Calculated properties

SCAN predicts that an Al substitutional on Cd (site 2 of 2) in ZnCd2MgSe4 [No. 1] (site fraction 1/8) has a calculated widest gap near the Fermi level of 1.609 eV and a calculated gap between filled and empty levels of 0.000 eV.

LDA predicts that NbTiN2 [No. 141] has a density of states within about 0.2 eV of the Fermi level of 0.454 states/eV per atom.

LDA predicts that a 2D sheet of Fe2SeTe [No. 99] (1-layer slab) has a net moment of 1.06 μB/atom.

r²SCAN gives an In substitutional on Pb in Pb2Ag5O6 [No. 162] (25% In doping) a density of states within about 0.4 eV of the Fermi level of 0.064 states/eV per atom.

GFN1-xTB (tight binding) gives GaInN2 [No. 6] a volume of 14.9 Å³/atom.

PBE gives the (0 1 0) surface plane of Al5PAs3Sb [No. 44] (8.2 Å slab) a surface energy of 0.66 J/m2.

PBE gives the (1 0 0) surface plane of SnSiO4 [No. 5] (5.0 Å slab) a work function of 7.14 eV.

PBEsol predicts that a N substitutional on O (next to 1 Hf and 1 Ti) in HfGeTi2O8 [No. 143] (12.5% N doping) (remark: doubtful: the run may have ended in a false, metastable or unconverged electronic or spin state) has a calculated gap between filled and empty levels of 0.000 eV.

PBEsol+D3(BJ) predicts that ZnSiN2 [No. 156] has a mean electron mass of 0.23 m_e.

PBEsol gives the (0 0 1) surface plane of Cu5Mn [No. 10] (19.0 Å slab) (remark: doubtful: it includes the strain energy of another functional's geometry) a surface energy of 1.90 J/m2.

PBE0 gives GeSiO4 [F222] a calculated band gap of 6.61 eV.

PBEsol gives the (0 0 1) surface plane of PaC2 [No. 139] (15.2 Å slab) a work function of 4.63 eV.

PBE predicts that a C substitutional on N in ScN [No. 139] (biaxial ε∥ = -3% on (001), doping level 1/16) has a lattice constant a of 3.094 Å, a lattice constant c of 4.627 Å, a mean distance from the doped site to its 6 nearest neighbours of 2.242 Å and a change in volume per atom of 0.557 %.

HSE06@PBE predicts that a neutral In antisite on the Ga site in AlGaIn2O6 [No. 187] (40 atoms per supercell) has a calculated widest gap near the Fermi level of 3.385 eV and a calculated gap between filled and empty levels of 3.385 eV.

LDA predicts that the (1 0 0) surface plane of NiFeLi2O4 [No. 119] (5.9 Å slab) has a density of states within about 0.2 eV of the Fermi level of 0.537 states/eV per atom, a spin polarisation near the Fermi level of -52.53 % and a largest spin moment on one atom of 2.666 μB.

PBE predicts that a neutral vacancy on the Mo sublattice in Mo4TaSc [No. 216] (24 atoms per supercell) has a mean outward shift of the defect site's first shell of neighbours of -0.150 Å and a largest shift of a host atom of 0.163 Å.

WC gives the (1 1 0) surface plane of InAgTe2 [No. 122] (4.5 Å slab) an electron affinity of 3.84 eV.

PBEsol predicts that the (11-20) surface plane of Cd2SSe [No. 156] (6.3 Å slab) has an ionization energy of 5.95 eV.

PET-OMAD-S (machine-learned potential) gives Si3C2Ge [No. 44] a bulk modulus of 152 GPa.

HSE06@PBE gives a neutral native S interstitial in Zn4SSe2Te [No. 156] (32 atoms per supercell) a calculated widest gap near the Fermi level of 1.241 eV and a calculated gap between filled and empty levels of 1.241 eV.

r²SCAN gives a Te substitutional on P (9-fold site) in Co6LiP4 [No. 187] (12.5% Te doping) a lattice constant a of 6.638 Å, a lattice constant c of 3.322 Å, a mean distance from the doped site to its 9 nearest neighbours of 2.421 Å and a change in volume per atom of 5.529 %.

As measured, AlN (P63mc) has an electron affinity of 1.9 eV. PBE+rVV10L gives the (10-10) surface plane of wurtzite AlN [No. 186] (10.8 Å slab) an electron affinity of 3.16 eV.

MACE-MPA-0+D3(BJ) (machine-learned potential) gives the (10-10) surface of wurtzite GaSb [P63mc] (7.6 Å film) a surface energy of 0.58 J/m2.

LDA predicts that Ti2SiGe [No. 12] has a calculated band gap of 0.00 eV.

PBEsol gives the (1 0 0) surface plane of CrCsCl3 [No. 12] (18.6 Å slab) (remark: not the ground state) a net moment of 0.80 μB/atom.

MACE-MPA-0 (machine-learned potential) predicts that Sn4Cu [No. 68] has a volume of 24.6 Å³/atom.

HSE06 gives a 2D sheet of BiSnSbTe4 [No. 166] (2L) an electron affinity of 4.33 eV.

PBEsol predicts that the (0001) surface of lonsdaleite (C) [P63/mmc] (6.2 Å film, hydrogen-capped) has an electron affinity of 0.89 eV.

rev-vdW-DF2 gives GeBiSbSe4 [No. 160] a lattice constant a of 4.061 Å, a lattice constant c of 39.14 Å, a density of 6.408 g/cm³, a mean distance to the nearest neighbour of 2.812 Å and a mean spacing of the layers of 13.05 Å.

PBE0 gives the (1 1 0) surface plane of InScN2 [No. 123] (9.1 Å slab) (remark: doubtful: the step to a band edge, which was taken from another method's bands, may not hold here) an ionization energy of 4.52 eV.

PBE predicts that hexagonal LaCl3 has a volume of 27.4 Å³/atom.

TPSS gives a neutral Ga vacancy in ScInGaN3 [Imm2] (under -2.4% of biaxial strain in the (001) plane ({001} on the underlying tetragonal axes), 30-atom cell) a net spin moment of the cell of 3 μB and a largest spin moment on one atom of 0.509 μB.